Within r2SCAN meta-GGA, Pb3S2Se (P-3m1) is found to have a V/N of 27.6 Å3/atom. Within SCAN, CsHS (I4mm) is found to have a V/N of 33.3 Å3/atom. Within HISS, RhPdZnAl (P4mm) (at 3 GPa) is found to have a V/N of 13.3 Å3/atom. GeSb4Se7 (P-3m1) was studied in rVV10, where its V/N equals 27.4 Å3/atom.